DFT results

| Formula | Space group | System | Functional | Remark | Result |
|---|---|---|---|---|---|
| FeAsF6 | R-3 | - | DFT (PBEsol) | not the ground state | bulk modulus B0 17 GPa |
| YNi2Al | P63/mmc | on the lattice of ScNi2Al | rev-vdW-DF2 | - | computed VBM–CBM gap 0.00 eV |
| CaAg2Ge | R-3m, #166 | - | PET-OMAD-S (machine-learned potential) | without LO-TO splitting | highest Γ-point phonon frequency 206 cm^-1 |
| Na2Li2SnO4 | C2/m, #12 | - | DFT (PBEsol) | - | formation energy from the elements -1.79 eV per atom |
| B20 PdAl | - | shear strain of +1.5% between the [110] and [001] directions | MEAM (force field) | - | strain energy per atom 0.373 meV per atom; σ_shear 0.587 GPa |
| Au2Ag3 | R-3m, #166 | - | EAM (force field) | - | bulk modulus B0 122 GPa |
| La2AgAuIn2Ga4 | C2, #5 | - | PET-OMat-S (machine-learned potential) | - | wavenumber of the lowest-lying optical phonon at the Brillouin zone centre (negative if imaginary) 37.49 cm^-1 |
| BaGe2O5 (barium digermanate) | P-1, #2 | - | DFT (PBEsol) | - | formation energy from the elements -2.08 eV per atom |